aqueous [WOF4(OH)]²⁻, octahedral, doublet by B3LYP-D4/C-PCM with no outer waters → shortest bond length from W to F 1.991 Å, longest bond length from W to F 2.043 Å, bond length from W to oxo 1.746 Å, bond length from W to hydroxide 1.994 Å